According to OFR2, a substitutional O impurity at the N site (site 6 of 8) in HfZr$_2$Ti$_5$N$_8$ (#160) (doped with 12.5% oxygen) has a mean density of states in a window of roughly ±0.4 eV centred on E$_F$ of 0.413 states/eV per atom.